First-principles data

* CuPd₆Nb (Amm2), +3% biaxial strain in the (010) plane: DFT (PBEsol) density of states within about 0.4 eV of the Fermi energy 0.763 states/eV per atom, strain energy Es 26.87 meV/atom, ⟨σ∥⟩ (tension positive) 9.551 GPa
* VSi₂ (Fm3̄m): r²SCAN+SOC density of states within about 0.2 eV of the Fermi energy 0.772 states/eV per atom, largest single-site spin moment (m_max) 2.027 Bohr magnetons, magnitude of the largest atomic orbital magnetic moment 0.023 Bohr magnetons, total energy with respect to the P6422 structure 680.7 meV/atom
* Ca₃N₂ (P6₃/mmc): r2SCAN meta-GGA volume 19 Å^3/atom
* Co₂GdGe₂ (I4/mmm): PET-OMat-S (machine-learned potential) (remark: not the ground state) lowest optical phonon frequency at Γ (imaginary shown as negative) 113.1 cm⁻¹
* C15 ZrMo2 (Fd-3m): DFT (PBEsol) density of states within about 0.2 eV of the Fermi energy 0.556 states/eV per atom, G_VRH 59.91 GPa, Young's modulus (Voigt–Reuss–Hill average) 163.6 GPa, single-crystal elastic constant C11 271.0 GPa, single-crystal elastic constant C12 168.5 GPa, single-crystal elastic constant C44 66.49 GPa [measured: shear modulus = 66.1 GPa (C15 Laves, polycrystal, corrected for porosity, sample contains 5% Mo, pulse-echo ultrasound)]
* InTeCl (C2/m), on the lattice of RhTeCl: DFT-LDA density of states within about 0.2 eV of the Fermi energy 0.167 states/eV per atom
* In₃Gd₃Si (Imm2): PET-OMat-S (machine-learned potential) lowest optical phonon frequency at Γ (imaginary shown as negative) 39.75 cm⁻¹
* Pb5GeO8 (P-1): r²SCAN+rVV10 (remark: doubtful) direction-averaged hole mass mh (harmonic mean) 2.197 m₀
* Cd7BeS6Se2 (P3m1): r2SCAN meta-GGA direction-averaged hole mass mh (harmonic mean) 0.474 m₀
* ordered Na₀.₇₅Li₀.₂₅O (Amm2): rSCAN calculated bandgap 2.9 eV
* NiAg3O6 (Cmmm): MS0 density of states within about 0.2 eV of the Fermi energy 0.493 states/eV per atom
* In₂Bi₂Sb₂S₉ (C2/m): DFT-LDA calculated direct band gap 0.630 eV
* MnLa₂CdO₆ (R3), R3 order with 57% unlike pairs: DFT (PBEsol) volume 13 Å^3/atom
* MoIr3 (P63/mmc), -1% biaxial strain in the (0001) plane: MS2 calculated bandgap 0.0 eV
* B₇N₄P₃ (I4̄m2), +2% uniaxial strain along [100]: DFT (PBEsol) strain energy Es 4.993 meV/atom, stress along the uniaxial loading direction (positive for tension) 9.938 GPa
* LuVNO (P4/mmm), +1.5% biaxial strain in the (001) plane: r2SCAN meta-GGA magnetization M 0.0 Bohr magnetons per atom
* Bi₂Ba₂O₅ (Ima2): r2SCAN meta-GGA theoretical density 7.232 g cm⁻³, mean nearest-neighbour (NN) spacing 2.228 Å, cell parameter a 16.06 Å, lattice parameter b 6.573 Å, lattice parameter c 6.721 Å, Bi-site bond distance averaged over the first neighbor shell 2.370 Å
* In2Ga3P3Sb2 (R3m): PET-OMAD-S (machine-learned potential) formation energy -0.1 eV/atom
* In₆N₅As (P31m): vdW-DF-cx (remark: doubtful: it includes the strain energy of another functional's geometry) formation energy -0.1 eV/atom
* Co₅W (Cmmm): v2-sregTM magnetization M 0.8 Bohr magnetons per atom
* TcRb₃O₄ (I4̄2m), -1% uniaxial strain along [100]: MACE-MPA-0 (machine-learned potential) strain energy Es 0.306 meV/atom, stress along the uniaxial loading direction (positive for tension) -0.435 GPa
* AlMn₃Ti₂ (Cmmm): r2SCAN meta-GGA (remark: doubtful) formation energy -0.2 eV/atom
* HfGeO4 (I41/a), +2.4% biaxial strain in the (110) plane: HSE06+BSE reflectance (589 nm) 12.91 %, refractive index at 589 nm 2.122
* MnMgBa₂O₆ (Fm3̄m): r2SCAN meta-GGA formation energy -2.4 eV/atom
* GaNi₂Pt (I4̄m2): MS-PBEl formation energy -0.4 eV/atom
* CuTbC₂ (Amm2): DFT (PBEsol) formation energy -0.1 eV/atom
* CuSb2Se6 (C2/m): rev-vdW-DF2 density of states within about 0.2 eV of the Fermi energy 0.456 states/eV per atom
* PtTl2F6 (P-3m1): DFT (PBEsol) (remark: without LO-TO splitting) highest phonon wavenumber at q = 0 (without LO–TO splitting) 567 cm⁻¹
* PtIr₃Ba₂ (C2/m): PET-OMat-S (machine-learned potential) volume 21 Å^3/atom
* Ir7Mn2 (P-31m): r2SCAN meta-GGA (remark: not the ground state) calculated bandgap 0.0 eV
* InK₄BrCl₄ (Cm), -1.2% biaxial strain in the (001) plane: r2SCAN meta-GGA direction-averaged hole mass mh (harmonic mean) 0.895 m₀, strain energy Es 1.267 meV/atom, ⟨σ∥⟩ (tension positive) -0.439 GPa
* Mg₂Hg₂S₃Te (Cm): r2SCAN meta-GGA volume 27 Å^3/atom